{"compound": "the transition state of the gas-phase ligand exchange In(CH3)3 + SiH2Cl2 → In(CH3)2Cl + SiH2ClCH3", "system": "singlet path", "method": "ωB97X-D3(BJ)", "interatomic distance R(Si-C) of the incipient bond [Å]": 2.06, "Mayer bond order of the forming Si-C bond": 0.80}
{"compound": "the gas-phase ligand exchange Zn(C2H5)2 + Si2H6 → ZnH(C2H5) + CH3CH2SiH2SiH3", "method": "CCSD(T)//ωB97X-D3(BJ)", "remark": "not checked against measurements; its basis overbinds saddles with such heavy atoms, so the barrier is probably too low", "enthalpy barrier at 298 K with respect to the free reactants on the singlet potential energy surface [kJ/mol]": 120.2}
{"compound": "AgCl in its bulk form", "space_group": "Fm-3m", "system": "etch reaction AgCl(s) + CH4(g) → Ag(CH3)(g) + HCl(g)", "method": "ωB97M-V//r2SCAN+rVV10", "remark": "only r2SCAN+rVV10 has a lab check's verdict", "ΔE_rxn per atom removed (overall reaction) [eV]": 4.01}
{"compound": "(110) face of germanium capped with chlorine atoms", "system": "reaction P(SiH3)3(g) + Cl* → P(SiH3)2* + SiH3Cl(g) (exchange with a surface group; the two bonds swap partners) at a surface Ge atom, surface supercell of 1.36 nm²", "method": "ωB97M-V//r2SCAN+rVV10", "remark": "not checked against measurements; includes the strain of a crowded layer", "E_ads before reaction (negative = bound) [eV]": -0.45, "reaction energy ΔE, separated reactants → separated products [eV]": -0.16, "energy change from separated reactants to products still adsorbed on the surface [eV]": 1.59}
{"compound": "Mo", "space_group": "Im-3m", "system": "Pb on Mo's site at the top of the slip by 1/2[1-11] on (110)", "method": "r²SCAN", "remark": "not checked against measurements", "E_seg at the site nearest the fault plane, negative for binding [eV]": -0.973, "change in fault energy per 1% of sites, estimated for a dilute random solid solution [mJ/m²]": -40.0}
{"compound": "Si0.5Ge0.5(100) with all dimers as OH–Si–Ge–H, alternating in orientation along the row", "system": "Cl atom (bonded to Mo; one of 2 alike) of intact adsorbed MoO2Cl2, θ = 0.82 nm⁻²", "method": "HSE06 ΔSCF on r2SCAN+rVV10 geometries", "remark": "its lab check passed, but had no case like this; one random arrangement of the alloy; at best metastable, as a reacted form is lower; less sure, as electrons probably drifted into a level that the hole pulls down", "Cl 2p3/2 BE (vs. E_vac of the adsorbate-free surface, one-point calibration to experiment) [eV]": 204.10}
{"compound": "Er-doped zinc-blende AlN (4.17% of cations replaced)", "system": "cell and ions relaxed to zero stress, single Al46Er2N48 SQS cell", "method": "HSE06 on r2SCAN+rVV10 geometries", "remark": "this method missed its lab check; 4f levels left out", "theoretical Eg (counting any defect levels) [eV]": 4.40}
{"compound": "reaction AlCpCl2* → AlCl2* + (Cp)* on Al/Ir-terminated IrAl(110)", "method": "optB88-vdW//rev-vdW-DF2", "remark": "this method puts whole depositions too far uphill", "reaction energy at infinite separation of the adsorbed species [eV]": 0.02}